Computed values

r²SCAN+rVV10 run on Al2As4HgSi (space group #82) finished: net magnetization = 0.00 μB per atom
DD-r²SCANH with spin-orbit coupling run on Be2HgSe3 (space group #9) finished: offset of the lowest direct gap above the band gap computed with DD-r²SCANH = 0.00 eV
r²SCAN run on InN4ScY2 (space group #13) finished: elastic shear modulus = 110 GPa, elastic modulus (E) = 275 GPa
GGA-PBEsol run on N2TiV (space group #166) finished: calculated density = 5.95 g/cc, decomposition energy (negative if stable) = 99 meV/atom, Fermi-level density of states = 0.54 per eV per atom
r²SCAN+U run on Cu16Gd7HfO32 (space group #1) (remark: the magnetic order is undecided) finished: net magnetization = 1.04 μB per atom
r²SCANh run on Ag15CuNbP15N32 (space group P1) finished: mean atomic volume = 11.1 A^3/atom
r²SCAN+rVV10 run on KLiSi10O21 (space group P2/c) finished: weighted surface energy of the Wulff shape = 0.48 J m⁻², area fraction of the dominant facet family in the Wulff shape = 41 %, Wulff shape flatness = 2.7, elongation of the Wulff polyhedron = 2.32, sphericity of the Wulff shape = 0.64, 5 nm particle formation energy = -2.881 eV/atom
r²SCAN run on Ca2O4Zr (space group #55) finished: calculated lowest direct bandgap = 4.37 eV
r²SCAN+rVV10 run on Al2Ba2Se5 (space group #61), (100) slab finished: valence band maximum below the vacuum level = 4.98 eV
G₀W₀@r²SCAN (with r²SCAN's spin-orbit coupling added) run on Cd3Se2Te (space group #156) finished: calculated min. direct gap (G0W0, incl. SOC) = 0.94 eV, calculated difference between the direct and fundamental band gaps (G0W0+SOC) = 0.00 eV
LDA run on GeLa17ScSi18Zn17 (space group #25) finished: net magnetization = 0.00 μB per atom
r²SCAN run on Al12Au3Cu2Si (space group #12) finished: mean atomic volume = 17.2 A^3/atom
r²SCAN run on CoRh2 (space group P-62m) finished: net magnetization = 1.23 μB per atom
r²SCAN run on Al4Cu6Mg3Se16Zn4 (space group #1), (11-2) slab finished: surface formation energy = 0.47 J m⁻²
r²SCAN run on Ga3Ni3SnZn (space group #166) finished: bulk elastic modulus = 124 GPa
HSE run on BiSbSe2S (space group C2/m) finished: calculated E_gap = 1.35 eV
r²SCAN run on Hf(CN2)2 (space group P21/c) finished: formation energy per atom = -0.62 eV/atom
r²SCAN run on CuZr (space group #129) finished: formation energy per atom = -0.12 eV/atom
r²SCAN run on AgAl3Au2O6 (space group #12) finished: net magnetization = 0.00 μB per atom
r²SCAN+D4 run on BiClHgO2 (space group #11) finished: formation energy per atom = -1.03 eV/atom
r²SCAN+rVV10 run on Cu4SiSnTe6 (space group #1), (010) slab finished: surface formation energy = 0.49 J m⁻²
r²SCAN run on nickel digermanide (NiGe2) (space group #127) finished: mean atomic volume = 14.9 A^3/atom
r²SCAN+rVV10 run on cubic platinum dibismuthide finished: bulk elastic modulus = 98 GPa
HSE run on KCaLaF6 (space group Cmcm) finished: calculated lowest direct bandgap = 9.17 eV